{"compound": "4H-SiC", "space_group": "P6₃mc", "system": "Cl-B pair (Cl_C–B_C), 4H polytype, charge +1, spin 1/2, on the hexagonal site of C and the quasi-cubic site of C, about Cs symmetry, nucleus: Si with 4 C at 1.88 to 1.91 Å and 1 Si at 2.61 Å, 2.61 Å from the atom with the most spin", "method": "PBEsol on HSE06 geometries", "remark": "rough, as it's sensitive to the k-mesh; the isotropic part lacks core polarization", "²⁹Si isotropic hyperfine coupling constant [MHz]": -14.2, "anisotropic ²⁹Si hyperfine constant b (A∥ = a + 2b) [MHz]": -1.25}
{"compound": "Si", "system": "Co-In pair (Coᵢ–In_Si), charge 0, spin 1, about C3v symmetry, nucleus: Si with 4 Si at 2.35 to 2.36 Å, 4.51 Å from the atom with the most spin, mean of 3 alike", "method": "r²SCAN on HSE06 geometries", "remark": "the isotropic part lacks core polarization", "²⁹Si isotropic hyperfine coupling constant [MHz]": -3.49, "anisotropic ²⁹Si hyperfine constant b (A∥ = a + 2b) [MHz]": -0.51}